Simulation summary

compound  space group  method  result
cubic bismuth orthosilicate  I-43d  r²SCAN  Bader partial charge averaged over Bi sites 2.07 e; Bader partial charge averaged over Si sites 3.31 e; Bader partial charge averaged over O sites -1.52 e
Na3H2Cl  P-3m1  r²SCAN  Bader partial charge averaged over Na sites 0.85 e; Bader partial charge averaged over H sites -0.83 e; Bader partial charge averaged over Cl sites -0.89 e
tetragonal Al5PdTi  P4/mmm  r²SCAN  Bader partial charge averaged over Ti sites 0.93 e; Bader partial charge averaged over Pd sites -3.58 e; Bader partial charge averaged over Al sites 0.53 e
orthorhombic Nb3BP  Cmcm  r²SCAN  Bader partial charge averaged over Nb sites 1.06 e; Bader partial charge averaged over B sites -1.62 e; Bader partial charge averaged over P sites -1.57 e
orthorhombic La2C  Cmce  r2SCAN+rVV10  Bader partial charge averaged over La sites 0.98 e; Bader partial charge averaged over C sites -1.96 e
orthorhombic Ti5Ba2O9  Pmm2  r2SCAN+U  Bader partial charge averaged over Ba sites 1.58 e; Bader partial charge averaged over Ti sites 1.77 e; Bader partial charge averaged over O sites -1.34 e
monoclinic Cu2Ge2As3P  C2  r²SCAN  Bader partial charge averaged over Cu sites 0.24 e; Bader partial charge averaged over Ge sites 0.51 e; Bader partial charge averaged over As sites -0.33 e; Bader partial charge averaged over P sites -0.52 e
rhombohedral Pt9Sr2Ba  R-3m  r²SCAN  Bader partial charge averaged over Ba sites 1.33 e; Bader partial charge averaged over Sr sites 1.40 e; Bader partial charge averaged over Pt sites -0.46 e
monoclinic GaLaTe2  P21/m  r2SCAN+rVV10  Bader partial charge averaged over La sites 1.65 e; Bader partial charge averaged over Ga sites 0.28 e; Bader partial charge averaged over Te sites -0.97 e
tetragonal Pt3I8  P41212  r2SCAN+rVV10  Bader partial charge averaged over Pt sites 0.01 e; Bader partial charge averaged over I sites 0.00 e
PdAg2Au6  C2/m  r²SCAN  Bader partial charge averaged over Pd sites 0.03 e; Bader partial charge averaged over Ag sites 0.26 e; Bader partial charge averaged over Au sites -0.09 e
Y6ZnSe4  Cmcm  r2SCAN+rVV10  Bader partial charge averaged over Y sites 1.50 e; Bader partial charge averaged over Zn sites -2.31 e; Bader partial charge averaged over Se sites -1.67 e
Ba3Ho2WO9  P-3m1  r²SCAN  Bader partial charge averaged over Ba sites 1.59 e; Bader partial charge averaged over Ho sites 2.14 e; Bader partial charge averaged over W sites 3.15 e; Bader partial charge averaged over O sites -1.36 e
orthorhombic Cu8As2P  Immm  r²SCAN  Bader partial charge averaged over Cu sites 0.20 e; Bader partial charge averaged over As sites -0.47 e; Bader partial charge averaged over P sites -0.65 e
Yb2Pd3Ga9  C2/c  r²SCAN  Bader partial charge averaged over Yb sites 1.34 e; Bader partial charge averaged over Pd sites -0.94 e; Bader partial charge averaged over Ga sites 0.02 e
orthorhombic GaAu2Mg3  Immm  r²SCAN  Bader partial charge averaged over Mg sites 1.58 e; Bader partial charge averaged over Au sites -2.13 e; Bader partial charge averaged over Ga sites -0.47 e
monoclinic Fe2CaCl8  C2/c  r2SCAN+U+rVV10  Bader partial charge averaged over Ca sites 1.61 e; Bader partial charge averaged over Fe sites 1.61 e; Bader partial charge averaged over Cl sites -0.60 e
rhombohedral Zn12Co5La2  R-3m  r²SCAN  Bader partial charge averaged over La sites 1.41 e; Bader partial charge averaged over Co sites -0.17 e; Bader partial charge averaged over Zn sites -0.16 e
monoclinic Ga2MgGeO6  C2/c  r²SCAN  Bader partial charge averaged over Mg sites 1.78 e; Bader partial charge averaged over Ga sites 1.98 e; Bader partial charge averaged over Ge sites 2.43 e; Bader partial charge averaged over O sites -1.36 e
cubic InRhCoNb  F-43m  r²SCAN  Bader partial charge averaged over Nb sites 1.18 e; Bader partial charge averaged over Co sites -0.26 e; Bader partial charge averaged over Rh sites -1.19 e; Bader partial charge averaged over In sites 0.28 e
Y2NiPd  P21/m  r²SCAN  Bader partial charge averaged over Y sites 1.57 e; Bader partial charge averaged over Ni sites -1.41 e; Bader partial charge averaged over Pd sites -1.73 e
hexagonal Cu3Mg2Ca  P63/mmc  r²SCAN  Bader partial charge averaged over Ca sites 1.33 e; Bader partial charge averaged over Mg sites 1.45 e; Bader partial charge averaged over Cu sites -1.41 e
orthorhombic CuSrSi2  Pnma  r²SCAN  Bader partial charge averaged over Sr sites 1.34 e; Bader partial charge averaged over Cu sites -0.20 e; Bader partial charge averaged over Si sites -0.57 e
tetragonal AuCs2Br7  I4/mmm  r2SCAN+rVV10  Bader partial charge averaged over Cs sites 0.88 e; Bader partial charge averaged over Au sites 0.50 e; Bader partial charge averaged over Br sites -0.32 e
cubic Sn12Pd4Ca  Im-3  r²SCAN  Bader partial charge averaged over Ca sites 1.42 e; Bader partial charge averaged over Pd sites -0.88 e; Bader partial charge averaged over Sn sites 0.17 e
K2HgPo2  Ibam  r2SCAN+rVV10  Bader partial charge averaged over K sites 0.79 e; Bader partial charge averaged over Hg sites -0.03 e; Bader partial charge averaged over Po sites -0.78 e
KAgSeF6  P312  r²SCAN  Bader partial charge averaged over K sites 0.92 e; Bader partial charge averaged over Ag sites 0.81 e; Bader partial charge averaged over Se sites 2.33 e; Bader partial charge averaged over F sites -0.68 e
monoclinic Pt2IrRhLa8  P2/m  r²SCAN  Bader partial charge averaged over La sites 1.14 e; Bader partial charge averaged over Rh sites -2.19 e; Bader partial charge averaged over Ir sites -2.42 e; Bader partial charge averaged over Pt sites -2.26 e
tetragonal Rh5Fe2Mo  I4/mmm  r²SCAN  Bader partial charge averaged over Mo sites 1.04 e; Bader partial charge averaged over Fe sites 0.60 e; Bader partial charge averaged over Rh sites -0.45 e
monoclinic Hf2ScCa3P6  C2/m  r²SCAN  Bader partial charge averaged over Ca sites 1.42 e; Bader partial charge averaged over Sc sites 1.72 e; Bader partial charge averaged over Hf sites 1.97 e; Bader partial charge averaged over P sites -1.66 e
orthorhombic AlFe2  Pnma  r²SCAN  Bader partial charge averaged over Fe sites -0.68 e; Bader partial charge averaged over Al sites 1.37 e
hexagonal ZrPuB4  P6/mmm  r²SCAN  Bader partial charge averaged over Pu sites 1.17 e; Bader partial charge averaged over Zr sites 1.70 e; Bader partial charge averaged over B sites -0.72 e